At the CCSD(T)//ωB97X-D3(BJ) level, gaseous GaHCl2 (name: dichlorohydridogallium) (remark: not checked against measurements) shows an adiabatic ionisation energy of 11.05 eV, a vertical electron affinity of 0.13 eV, an electron affinity E(optimized neutral) − E(optimized anion) of 1.24 eV and a vertical electron detachment energy of the anion of 2.47 eV. According to CCSD(T)//ωB97X-D3(BJ), gaseous CHFBr2 (name: dibromofluoromethane) (remark: not checked against measurements) has a first adiabatic ionization energy (cation relaxes to a rearranged structure) of 10.40 eV, an EA_ad (anion is a loosely bound fragment complex) of 1.04 eV and a vertical detachment energy of the anion (weakly bound fragments) of 3.82 eV. According to B2GP-PLYP-D3(BJ)//ωB97X-D3(BJ), gaseous BH2(NHMe) (name: (methylamino)borane) (remark: not checked against measurements) has an adiabatic ionisation energy of 9.73 eV. According to PBE0-D3(BJ)//ωB97X-D3(BJ), gaseous TiF3Cl (name: chlorotrifluorotitanium) (remark: not checked against measurements) has an adiabatic ionisation energy of 12.04 eV, a vertical electron affinity of 1.20 eV, an electron affinity E(optimized neutral) − E(optimized anion) of 2.00 eV and a vertical electron detachment energy of the anion of 2.82 eV. At the ωB97M-V//ωB97X-D3(BJ) level, gaseous CH3NHC(CH3)NCH2 (remark: not checked against measurements) shows an adiabatic ionisation energy of 5.62 eV. According to r2SCAN-D4//ωB97X-D3(BJ), gaseous AlMe2 (name: dimethylaluminium) has an adiabatic ionisation energy of 6.26 eV. At the PBE0-D3(BJ)//ωB97X-D3(BJ) level, gaseous BMe2(NMe2) (name: (dimethylamino)dimethylborane) (remark: not checked against measurements) shows an adiabatic ionisation energy of 8.21 eV. At the ωB97M-V//ωB97X-D3(BJ) level, gaseous GaMe2(NHMe) (name: dimethyl(methylamido)gallium) (remark: not checked against measurements) shows an adiabatic ionisation energy of 7.87 eV. According to B2GP-PLYP-D3(BJ)//ωB97X-D3(BJ), gaseous Ru(iPrCp) (name: (isopropylcyclopentadienyl)ruthenium) (remark: not checked against measurements) has an adiabatic ionisation energy of 5.35 eV and a vertical electron affinity of 0.47 eV. At the ωB97M-V//ωB97X-D3(BJ) level, gaseous GaMe(NC4H8) (name: methyl(pyrrolidino)gallium) (remark: not checked against measurements) shows an adiabatic ionisation energy of 5.93 eV. At the ωB97M-V//ωB97X-D3(BJ) level, gaseous SnCl3(NHtBu) (name: (tert-butylamido)trichlorotin) (remark: not checked against measurements; the ion is at best metastable) shows an adiabatic ionisation energy of 8.63 eV. At the CCSD(T)//ωB97X-D3(BJ) level, gaseous GeF2Cl2 (name: dichlorodifluorogermane) (remark: not checked against measurements) shows an adiabatic ionisation energy of 12.19 eV, a vertical electron affinity of 0.26 eV, an electron affinity E(optimized neutral) − E(optimized anion) of 1.70 eV and a vertical electron detachment energy of the anion of 3.60 eV. According to PBE0-D3(BJ)//ωB97X-D3(BJ), gaseous TiClBr2 (name: dibromochlorotitanium) (remark: not checked against measurements) has an adiabatic ionisation energy of 8.78 eV, a vertical electron affinity of 1.82 eV, an electron affinity E(optimized neutral) − E(optimized anion) of 2.20 eV and a vertical electron detachment energy of the anion of 2.62 eV. At the B2GP-PLYP-D3(BJ)//ωB97X-D3(BJ) level, gaseous GeBrI3 (name: bromotriiodogermane) (remark: not checked against measurements) shows a first adiabatic ionization energy (cation relaxes to a rearranged structure) of 9.17 eV and an electron affinity E(optimized neutral) − E(optimized anion) of 2.53 eV. At the ωB97M-V//ωB97X-D3(BJ) level, gaseous RuF(NH2) (name: amidofluororuthenium) (remark: not checked against measurements) shows an adiabatic ionisation energy of 8.71 eV, a vertical electron affinity of 1.51 eV, an electron affinity E(optimized neutral) − E(optimized anion) of 1.61 eV and a vertical electron detachment energy of the anion of 1.73 eV. According to ωB97M-V//ωB97X-D3(BJ), gaseous HSCH (remark: not checked against measurements) has an adiabatic ionisation energy of 8.66 eV. At the r2SCAN-D4//ωB97X-D3(BJ) level, gaseous ReI5 (name: rhenium pentaiodide) (remark: not checked against measurements; a ground state's spin is unsure) shows a first adiabatic ionization energy (cation relaxes to a rearranged structure) of 8.09 eV. At the CCSD(T)//ωB97X-D3(BJ) level, gaseous IrClBr (name: bromochloroiridium) (remark: not checked against measurements; a ground state's spin is unsure) shows an adiabatic ionisation energy of 9.80 eV. At the r2SCAN-D4//ωB97X-D3(BJ) level, gaseous SiH2FCl (name: chlorofluorosilane) shows an adiabatic ionisation energy of 11.27 eV. According to ωB97M-V//ωB97X-D3(BJ), gaseous C7H5O2 (SMILES [O]C(=O)c1ccccc1) (remark: not checked against measurements) has a first adiabatic ionization energy (cation relaxes to a rearranged structure) of 7.31 eV. At the r2SCAN-D4//ωB97X-D3(BJ) level, gaseous hfac (name: the neutral radical of the hexafluoroacetylacetonato ligand) (remark: not checked against measurements; the ion is at best metastable) shows a first adiabatic ionization energy (cation relaxes to a rearranged structure) of 10.07 eV. At the ωB97M-V//ωB97X-D3(BJ) level, gaseous C5H7N2 (SMILES [CH2]n1[c-][n+](C)cc1) (remark: not checked against measurements) shows an adiabatic ionisation energy of 6.72 eV. According to PBE0-D3(BJ)//ωB97X-D3(BJ), gaseous CH3CO (name: acetyl radical) has an adiabatic ionisation energy of 7.05 eV. According to ωB97M-V//ωB97X-D3(BJ), gaseous CH3CH2CHCHO (remark: not checked against measurements) has a first adiabatic ionization energy (cation relaxes to a rearranged structure) of 6.80 eV.